Within r²SCAN, MgBeSi (P63/mmc) is found to have an average volume per atom of 15.5 Å3/atom.
Mg2SiS4 (I-4) was studied in r²SCAN, where its average volume per atom equals 22.3 Å3/atom.
Within r²SCAN, Cs2CaBr4 (I4/mmm) is found to have an average volume per atom of 41.6 Å3/atom.
KSm2NiO5 (Pnma) was studied in r2SCAN+U, where its average volume per atom equals 14.0 Å3/atom.